First-principles data

formula, space group, functional, lowest Γ-point phonon frequency excluding acoustic modes (imaginary reported as negative) [cm-1]
hexagonal Ca2Zn2Sb2O, No. 194, DFT (r2SCAN), 41.21
Hf3Nb5Ru4, I4/mmm, DFT (PBEsol), 78.52
trigonal Pt2ZnGa2, No. 164, hybrid DFT (HSE06), 91.47
trigonal BaCd2N2, No. 164, DFT (PBEsol), 87.22